Simulation summary

* am-InGaZnO4, O atom (bonded to 3 In at 2.02 to 2.21 Å), defect-free, melt-quenched sample 4: DFT (r2SCAN) (remark: such values missed their lab check; a learned potential made the glass) electric quadrupole coupling constant C_Q of the O-17 nucleus 5.36 MHz, electric-field-gradient (EFG) asymmetry η 0.76